Computed values

DFT-r2SCAN gives monoclinic AgF3 (C2/c, No. 15) a computed smallest direct band-gap energy Eg,dir of 0.46 eV.
DFT-HSE06 gives monoclinic WMo2Te6 (Cm, No. 8) a computed smallest direct band-gap energy Eg,dir of 1.33 eV.
DFT-r2SCAN predicts that rhombohedral BeReO3 (R-3c, No. 167) has a computed smallest direct band-gap energy Eg,dir of 1.67 eV.
DFT-HSE06 gives rhombohedral LuCmO3 (R-3, No. 148) a computed smallest direct band-gap energy Eg,dir of 4.73 eV.